formula & case & method & remark & result \\
\hline
aqueous half-reaction [PtCl3(OH)3]²⁻ + 2 H⁺ + 2 e⁻ ⇌ [PtCl3(OH)]²⁻ + 2 H2O & - & DLPNO-CCSD(T)/CBS//B3LYP-D4 plus ωB97M-V/SMD solvation with no outer waters & the same calculation in ωB97M-V/SMD missed its lab check; the method's mean absolute error on like measurements is 0.29 V & standard electrode potential relative to the standard hydrogen electrode (SHE) 1.12 V \\
dissociation step SiFN(CH$_{3}$)$_{2}$(a) → N(CH$_{3}$)$_{2}$(a) + SiF(a) on the Si-terminated C49-TiSi$_{2}$(021) slab (bulk cell with a < c < b) & - & harmonic transition-state theory on r²SCAN+rVV10//rev-vdW-DF2 & the same calculation in rev-vdW-DF2 missed its lab check on barriers & log10 of the forward rate constant in s⁻¹ at 200 °C 10.6; log10 of the forward rate constant in s⁻¹ at 300 °C 11.1; log10 of the forward rate constant in s⁻¹ at 400 °C 11.5; common logarithm of the rate constant of the back reaction in s⁻¹ per site, at 300 °C and unit coverages 7.3 \\
a-Al$_{2}$O$_{3}$ with an OH site density of 7.2 sites/nm² & reaction O-H* + MoO2Br2 → O-MoO2Br* + HBr at a full inhibitor layer of acetic acid (bound by AcOH + OH* → C2H3O2* + H2O; 5.4 per nm²), 1.11 nm² cell, gas at 10 Pa & transition-state theory on r²SCAN+rVV10 & not checked against measurements; one patch of a glass that a learned potential made; the reference layer relaxed to a lower form; the slab has a lower form; with estimated vibrations & Arrhenius activation energy at 400 °C, relative to the adsorbed state 1.78 eV; log10(ν / s⁻¹) of the reaction out of the adsorbed state at 400 °C 13.2; log10 of the forward rate constant from the adsorbed state (s⁻¹) at 400 °C -0.1; log10 of the reaction probability at 400 °C -10.7 \\
gaseous Si(GeH3)(OMe)3 & name: (germyl)trimethoxysilane & r²SCAN-D4//ωB97X-D3(BJ) & not checked against measurements & vertical IE 9.14 eV; adiabatic IP 8.26 eV \\
substrate-free ZrO$_{2}$ film 16 cation layers thick, cut parallel to the ($\bar{1}$01) plane of the monoclinic P21/c crystal & bare & PBEsol on r²SCAN+rVV10 geometries & not checked against measurements & surface formation energy (mean of both faces) 1.34 J/m2; excess energy over the monoclinic bulk crystal (space group P21/c) 184.9 meV per cation; absolute electrostatic potential energy difference between the vacuum regions on either side of the slab 0.00 eV \\
amorphous In-Ga-Zn oxide (In:Ga:Zn = 4:2:3) & In atom (bonded to 5 O; to 6 O without the defect; 2.47 Å from the defect) at an O vacancy (charge 0; the missing O was bonded to 3 In; nearest metals In at 1.5 Å, In at 2.1 Å, In at 2.5 Å, Zn at 2.8 Å and Zn at 3.3 Å) & HSE06 on r²SCAN geometries & such values missed their lab check, which had only other elements; a learned potential made the glass & ¹¹⁵In quadrupolar coupling constant C_Q 291 MHz \\
rearranged form of α-cristobalite SiO2(101) with NH2 & recoil ejection of H from the surface, kick along the outward normal to the H atom, which has 1 H-N bond to the surface and is outermost, 1.63 nm² cell at 0 K, one trajectory after a recoil of 5.469 eV & r²SCAN molecular dynamics & - & ΔPE at 1.81 fs 2.25 eV; ΔPE at 4.56 fs 4.37 eV; ΔPE at 10.46 fs 4.97 eV; ΔPE at 17.38 fs 5.08 eV; ΔPE at 26.19 fs 5.08 eV \\
gas-phase dissociative electron attachment e⁻ + SiEtCl2 → SiEtCl⁻ + Cl & - & CCSD(T)//ωB97X-D3(BJ) & not checked against measurements & 0 K thermochemical limit for the reaction 2.43 eV \\